Simulation summary

## WC-type CrC (P-6m2, #187), (11-20)-oriented surface, 6.7 Å thick
GGA-PBEsol results
remark: doubtful
⟨dNN⟩: 1.946 Å
height difference between the highest and lowest nuclei in the film: 5.161 Å
shortest nearest-neighbor distance: 1.872 Å

## CoNiSi2 (Pmn21), (010) surface, 10.4 Å film
r2SCAN meta-GGA results
remark: doubtful: it includes the strain energy of another functional's geometry
surface formation energy: 2.84 J/m^2

## Cd2BeSSe2 (Imm2, #44), (010)-oriented surface, 12.3 Å thick
HSE06@PBE results
calculated smallest direct gap: 2.187 eV

## HfSrTe6 (Amm2, #38), isolated sheet, 1L
DFT-LDA results
N(E) within ~0.2 eV of EF: 0.355 states/eV per atom

## SnHfSSe3 (P3m1, #156)
PBE0 results
calculated width of the largest electronic gap close to EF: 1.723 eV
calculated occupied-unoccupied gap: 1.723 eV

## PdSbSe (P213), (001) surface, 12.6 Å film
GGA-PBE results
workfunction: 4.69 eV

## TiSi4C5 (Cm)
GFN1-xTB (tight binding) results
volume: 11.3 Å³ per atom

## Cd2MgTe3 (P3m1, #156), (11-20)-oriented surface, 7.0 Å thick
GGA-PBE results
VBM depth below vacuum: 5.42 eV

## ordered Sn0.25Si0.75O2 (Immm, #71), V(Si)⁰ defect (4-fold site), 36-atom simulation cell
GGA-PBE results
avg. 1NN radial relaxation around the defect (+ outward, − inward): 0.163 Å
maximum host-atom displacement: 0.177 Å

## rhombohedral CrBr3, isolated sheet, thickness of 2 layers
LAK results
net magnetic moment μ: 0.75 μB per atom

## ZrSiO4 (I41/amd), (110) surface, 4.6 Å film
HSE06@PBE results
calculated smallest direct gap: 6.018 eV

## WN (P63/mmc), neutral W vacancy (site 2 of 2), 32-atom cell, W-rich
RPBE results
remark: doubtful: it includes the strain energy of another functional's geometry
defect formation enthalpy ΔHf: -2.37 eV